Simulation summary

crystal, symmetry, case, measured, method, remark, specific surface energy [J/m²]
InAlSb₂ (112̄0), P3m1, 6.8 Å film, -, PBE, -, 0.39
InP (110), -, 8.3 Å film, "surface energy 0.86 J/m² (single crystal, (110) face, indentation bend fracture)", vdW-DF2, doubtful: it includes the strain energy of another functional's geometry, 0.60
CoNi3, I4/mmm, "(100) surface, 3.5 Å film", -, PBEsol, -, 2.65
α′-Ag₃In (111), -, 12.2 Å film, -, SevenNet-0 (machine-learned potential), -, 0.56
zinc-blende CdTe, F-43m, "(110) surface, 14.0 Å film", -, PW91, doubtful: it includes the strain energy of another functional's geometry, 0.19
Pb₅SSe₄ (100), Immm, 8.7 Å film, -, PBE, -, 0.21
Ti₂Pd₃ (001), Cmcm, 6.8 Å film, -, r²SCAN, doubtful: it includes the strain energy of another functional's geometry, 1.66
Li2TaNbO6, R-3, "(11-20) surface, 5.2 Å film", -, SevenNet-l3i5 (machine-learned potential), "doubtful: the cells may differ in a second way, such as a distortion that only some of them made, so their differences needn't come from the stated change", 0.66
corundum-type In₂S₃ (0001), -, 5.9 Å film, -, PBE, doubtful: it includes the strain energy of another functional's geometry, 0.30
Ag₂Cu₃Cl₄Br (112̄0), R3m, 3.9 Å film, -, PBE, -, 0.02
YNi₂Si₂ (100), I4/mmm, 3.9 Å film, -, PET-MAD-S 1.6 (machine-learned potential), -, 1.84
WMoO₅ (010), Amm2, 5.6 Å film, -, PBEsol, -, 0.78